clean monoclinic ZrO2(-111) surface, surface Zr atom (bonded to 6 O, and to N of the adsorbate; 1.0 Å below the adsorbate-free surface's top heavy atom) beside intact adsorbed SiMe2(NMe2)2, adsorbed at a surface density of 0.75 × 10¹⁴ per cm²
functional: r²SCAN ΔSCF on r²SCAN+rVV10 geometries
remark: its lab check passed, but had no case like this; its calibration, in a metal, may not carry over; less sure for a transition metal in a compound
BE(Zr 3d5/2) relative to E_vac of the surface prior to adsorption (single-line experimental calibration): 186.89 eV